Calculated properties

Formula; Case; Method; Remark; Result
reaction Ni(EtCp)2* → Ni(cyclo[C(CHCH3)CHCHCHCH])(EtCp)* + H* on Ni/Si-terminated NiSi(111) precovered with 2.6 Si per nm²; lateral cell area: 1.54 nm²; optB88-vdW//rev-vdW-DF2; the same calculation in rev-vdW-DF2 missed its lab check on clean surfaces' barriers; "activation barrier relative to the adsorbed reactant 1.05 eV; saddle-point energy with respect to the gaseous reactant -0.87 eV"
the reaction CH3CH(CH2)NCHCNC(CH3)CH3* → CH3CH(CH)NCHCNC(CH3)CH3* + H* on Co/Si-terminated CoSi2(110); -; rev-vdW-DF2; this method missed its lab check; activation barrier relative to the adsorbed reactant 0.52 eV